Computed values

Calculations on N on C's site next to a vacancy of C in 4H-SiC in P63mc (on the hexagonal site of C and the quasi-cubic site of C, net spin 1 μB at charge +2 and 0 μB at charge +1) with DD-r2SCAN (remark: the pair isn't bound at some charges) yield a charge-state transition level (2+/1+) referenced to the VBM of 1.51 eV and a charge-state transition level (2+/1+) under the CBM of 1.99 eV. Calculations on a Cd_Ga-V_Ga pair in gallium mononitride (total spin moment of 0 μB in the 0 charge state and 1 μB in the -1 charge state, with a metastable structure in the -1 charge state) with DD-r2SCAN (remark: the same atoms are lower as another defect) yield a charge-state transition level (0/1−) referenced to the VBM of 2.01 eV and a charge-state transition level (0/1−) under the CBM of 1.68 eV. Calculations on Na on Si's site in Si2CN4 in Aea2 with DD-RSH-CAM yield a charge-state transition level (3+/0) referenced to the VBM of 1.97 eV, a charge-state transition level (3+/0) under the CBM of 5.49 eV, a charge-state transition level (0/1−) referenced to the VBM of 2.59 eV, a charge-state transition level (0/1−) under the CBM of 4.87 eV, a charge-state transition level (1−/2−) referenced to the VBM of 2.85 eV and a charge-state transition level (1−/2−) under the CBM of 4.61 eV. Calculations on a Si_Al-V_O pair in rhombohedral lanthanum aluminum oxide (most stable geometry for each charge state) with r2SCAN (remark: the pair may not be bound; not checked against measurements) yield a charge-state transition level (3+/2+) referenced to the VBM of 2.72 eV. Calculations on Ru_Ba in rhombohedral barium titanium oxide in R3m, rhombohedral with r2SCAN with HSE06 band edges (remark: less sure for a partly filled d or f shell; the host's gap is unsure) yield a charge-state transition level (4+/2+) referenced to the VBM of 1.58 eV, a charge-state transition level (4+/2+) under the CBM of 2.38 eV, a charge-state transition level (2+/1+) referenced to the VBM of 2.02 eV, a charge-state transition level (2+/1+) under the CBM of 1.94 eV, a charge-state transition level (1+/0) referenced to the VBM of 2.56 eV and a charge-state transition level (1+/0) under the CBM of 1.40 eV. Calculations on one Sc atom incorporated in the a-SiC:H network with 42% H (most stable site in each amorphous cell, cell-averaged) with r2SCAN+rVV10 on r2SCAN geometries (remark: not checked against measurements; the glass is a bond-switching model; charge or spin leaves the guest in some cells; a charge between them is left out, as it didn't stay on the guest; inside a band) yield a charge-state transition level (3+/1+) referenced to the VBM of -0.39 eV. Calculations on N_O in hexagonal lanthanum(III) oxide (total spin moment of 0 μB in the +1 charge state and 1 μB in the 0 charge state, with a metastable structure in the +1 charge state) with r2SCAN (remark: one charge is never the lowest (negative U); a lower electronic state was found; less sure for a partly filled level; one charge would lose its carrier to a band; the host itself traps this carrier about as well; this method missed its lab check) yield a charge-state transition level (1+/0) referenced to the VBM of -0.48 eV and a charge-state transition level (1+/0) under the CBM of 4.70 eV. With G0W0@r2SCAN + r2SCAN relaxation energies, we obtain for Pd_i in lead zirconate titanate 50/50 in R3m, rhombohedral (remark: a lower state may be missing; less sure for a partly filled d or f shell; the host's gap is unsure; not converged with the cell's size; not checked against measurements) a charge-state transition level (4+/2+) referenced to the VBM of 0.92 eV. With HISS, we obtain for an In_Si-O_i pair in elemental silicon (net magnetization 1 μB (q = 0), 0 μB (q = -1)) (remark: the pair isn't bound at some charges; this method missed its lab check) a charge-state transition level (0/1−) referenced to the VBM of 0.49 eV and a charge-state transition level (0/1−) under the CBM of 0.93 eV. Calculations on Nb_Zn in zinc monoselenide with G0W0@r2SCAN + r2SCAN relaxation energies (remark: less sure for a partly filled d or f shell; a charge may not be stable; an unsure finite-size correction; the host's gap may be too narrow; not converged with the cell's size; not checked against measurements) yield a charge-state transition level (3+/2+) referenced to the VBM of 0.39 eV. Calculations on a C_O-V_O pair in m-hafnium dioxide (4-fold Hf-coordinated O site (mean distance 2.20 Å) and 3-fold Hf-coordinated O site (mean distance 2.08 Å), total magnetic moment 1 μB for q = +3 and 0 μB for q = +2, metastable configuration for q = +3) with HISS (remark: it has rearranged away from the named sites; one charge is never the lowest (negative U); this method missed its lab check) yield a charge-state transition level (3+/2+) referenced to the VBM of 2.67 eV and a charge-state transition level (3+/2+) under the CBM of 3.91 eV. With HISS, we obtain for Ti_W in 2H-tungsten(IV) selenide in P6_3/mmc, hexagonal (net magnetization 0 μB (q = 0), 1 μB (q = -1)) (remark: the spin is unsure; this method missed its lab check) a charge-state transition level (0/1−) referenced to the VBM of 0.20 eV and a charge-state transition level (0/1−) under the CBM of 1.34 eV. Calculations on Ca_Al in rhombohedral aluminum trifluoride with HSE06 (remark: the carriers may be the host's own; a charge may not be stable; the host's gap may be too narrow; not checked against measurements) yield a charge-state transition level (1+/0) referenced to the VBM of 0.79 eV and a charge-state transition level (1+/0) under the CBM of 9.76 eV. Calculations on Bi_Ga in gallium aluminum phosphide (GaAl3P4) in P-43m, cubic (atomically ordered alloy) with DD-RSH-CAM (remark: spin-orbit coupling matters here, and is left out) yield a charge-state transition level (2+/1+) referenced to the VBM of 0.81 eV, a charge-state transition level (2+/1+) under the CBM of 1.65 eV, a charge-state transition level (1+/0) referenced to the VBM of 1.34 eV and a charge-state transition level (1+/0) under the CBM of 1.12 eV. With HSE06, we obtain for Rh_Al in indium aluminum phosphide (InAl3P4) in P-43m, cubic (atomically ordered alloy) (remark: less sure for a partly filled d or f shell; the host's gap may be too narrow) a charge-state transition level (1+/0) referenced to the VBM of 0.65 eV, a charge-state transition level (1+/0) under the CBM of 1.75 eV, a charge-state transition level (0/1−) referenced to the VBM of 1.49 eV, a charge-state transition level (0/1−) under the CBM of 0.92 eV, a charge-state transition level (1−/2−) referenced to the VBM of 2.00 eV and a charge-state transition level (1−/2−) under the CBM of 0.40 eV. With HSE06, we obtain for a vanadium-on-Al substitution in alpha-aluminium oxide in R-3c, rhombohedral (net magnetization 1 μB (q = +1), 2 μB (q = 0)) a charge-state transition level (1+/0) referenced to the VBM of 2.68 eV and a charge-state transition level (1+/0) under the CBM of 5.44 eV. With r2SCAN with HSE06 band edges + a polaron self-interaction correction, we obtain for In on Sn's site in Zn2SnO4 in P4122 (remark: may be too deep; the host's gap may be too narrow; the carriers probably lie mostly on the host's atoms; this method missed its lab check) a charge-state transition level (0/1−) referenced to the VBM of 0.96 eV and a charge-state transition level (0/1−) under the CBM of 2.31 eV. With r2SCAN+rVV10 + spin-orbit coupling, we obtain for a single Nb atom adsorbed on a suspended 2H-MoS2 monolayer (remark: such values missed their lab check) a charge-state transition level (2+/1+) referenced to the VBM of -0.19 eV, a charge-state transition level (2+/1+) under the CBM of 1.92 eV and a vacuum-referenced (+2/+1) charge transition level of -6.32 eV. With DD-RSH-CAM + a hydrogenic model with r2SCAN's band mass, we obtain for Br_Se in magnesium zinc selenide (MgZnSe2) in P-4m2, tetragonal (atomically ordered alloy) (remark: this method missed its lab check) a charge-state transition level (1+/0) referenced to the VBM of 3.71 eV and a charge-state transition level (1+/0) under the CBM of 0.04 eV. With PBEsol on r2SCAN geometries, we obtain for an Ti-atom interstitial in amorphous SiCN:H film material with hydrogen concentration of 39 at.% (most stable site in each amorphous cell, cell-averaged) (remark: not checked against measurements; the glass is a bond-switching model; this method may prefer other sites) a charge-state transition level (1+/0) referenced to the VBM of 1.64 eV. Calculations on a P_Si-Sn_Si pair in alpha-quartz silicon(IV) oxide in P3_221, trigonal (most stable geometry for each charge state) with DD-r2SCAN (remark: not checked against measurements) yield a charge-state transition level (1+/0) referenced to the VBM of 6.70 eV, a pressure coefficient of the (+1/0) transition level relative to the valence band maximum of 90 meV/GPa and a rate of change with pressure of EC − ET for the (+1/0) level of 39 meV/GPa. With G0W0@r2SCAN + r2SCAN relaxation energies, we obtain for Be_Ge in rutile germanium oxide (remark: may be too deep; the host's gap may be too narrow; the carriers probably lie mostly on the host's atoms; not converged with the cell's size; not checked against measurements) a charge-state transition level (0/1−) referenced to the VBM of 0.79 eV and a charge-state transition level (1−/2−) referenced to the VBM of 0.99 eV. With HSE06, we obtain for Ba on Ga's site in luzonite Ga3AlAs4 in P-43m (an ordered alloy) (remark: not checked against measurements) a charge-state transition level (1+/0) referenced to the VBM of 0.23 eV, a charge-state transition level (1+/0) under the CBM of 1.45 eV, a charge-state transition level (0/1−) referenced to the VBM of 0.66 eV and a charge-state transition level (0/1−) under the CBM of 1.01 eV. With DD-RSH-CAM, we obtain for Ag on Hf's site in 1T-HfS2 in P-3m1 (remark: less sure for a partly filled d or f shell) a charge-state transition level (0/1−) referenced to the VBM of 0.41 eV and a charge-state transition level (0/1−) under the CBM of 1.65 eV. With r2SCAN, we obtain for Rh_Hf in hafnium zirconate in Pc, monoclinic (net magnetization 0 μB (q = -1), 1 μB (q = -2)) (remark: this method missed its lab check) a charge-state transition level (1−/2−) referenced to the VBM of 2.88 eV and a charge-state transition level (1−/2−) under the CBM of 1.58 eV. With HSE06 on r2SCAN geometries, we obtain for an added Mn atom in a-Si3N4 (most stable site in each amorphous cell, cell-averaged) (remark: not checked against measurements; a learned potential made the glass; the guest binds to a flaw of the glass in some cells; this method may prefer other sites) a charge-state transition level (2+/0) referenced to the VBM of 2.07 eV. With DD-RSH-CAM, we obtain for Sr_B in c-boron nitride (remark: not converged with the cell's size; this method missed its lab check) a charge-state transition level (0/1−) referenced to the VBM of 2.38 eV and a charge-state transition level (0/1−) under the CBM of 4.16 eV. With DD-PBE0 on r2SCAN geometries, we obtain for an added Ag atom in a-HfO2 (most stable site in each amorphous cell, cell-averaged) (remark: not checked against measurements; a learned potential made the glass; an electronic state is unsure) a charge-state transition level (1+/1−) referenced to the VBM of 4.27 eV. Calculations on interstitial Au in cubic BAs in F-43m with r2SCAN with HSE06 band edges (remark: a lower state may be missing; spin-orbit coupling matters here, and is left out; less sure for a partly filled d or f shell; a charge may not be stable) yield a charge-state transition level (1+/0) referenced to the VBM of 1.33 eV and a charge-state transition level (1+/0) under the CBM of 0.50 eV. With r2SCAN, we obtain for Pt_Zn in zinc monoxide (net magnetization 1 μB (q = +1), 0 μB (q = 0)) (remark: the spin is unsure; this method missed its lab check) a charge-state transition level (1+/0) referenced to the VBM of 0.99 eV and a charge-state transition level (1+/0) under the CBM of 0.27 eV. Calculations on Cu_i in galena (lead sulphide) with r2SCAN+rVV10 with HSE06 band edges + a hydrogenic model with r2SCAN's band mass (remark: a lower state may be missing; spin-orbit coupling matters here, and is left out; less sure for a partly filled d or f shell; this method missed its lab check) yield a charge-state transition level (1+/0) referenced to the VBM of 0.80 eV and a charge-state transition level (1+/0) under the CBM of 0.00 eV. Experiment gives PbS (Fm-3m) a defect level below the conduction band of 0.02 eV (for Cu, donor, interstitial, Hall effect). With r2SCAN, we obtain for interstitial oxygen in amorphous indium gallium zinc oxide (In:Ga:Zn = 5:1:6) (site adopting a peroxide structure at charge 0, where one O sits 1.97 and 1.99 Å from two Zn and the other 2.15 and 2.24 Å from two In) (remark: a learned potential made the glass; not checked against measurements, and a related check on crystals missed; one site in one model; includes a lasting rearrangement of the glass) a charge-state transition level (0/2−) referenced to the VBM of 0.64 eV.